Simulation summary

[r2SCAN] SrCaVMoO6 (No. 4): magnetic moment = 0.03 μB/atom
[r²SCAN+U] Sr3CuO4F (P4/mbm): magnetic moment = 0.00 μB/atom
[r2SCAN] MgSc2O4 (Imma): magnetic moment = 0.00 μB/atom
[r²SCAN+U] TbCu3FeTi3O12 (No. 148) (remark: 4f moments left out): magnetic moment = 0.10 μB/atom
[optB86b-vdW] Bi2Te3-type In2Te3 (No. 166): magnetic moment = 0.00 μB/atom
[r2SCAN] MgTiN2 (No. 141): magnetic moment = 0.00 μB/atom
[r²SCAN+rVV10] Cd2PI (No. 33): magnetic moment = 0.00 μB/atom
[HSE06] Cu2CdGeSe2S2 (No. 5): magnetic moment = 0.00 μB/atom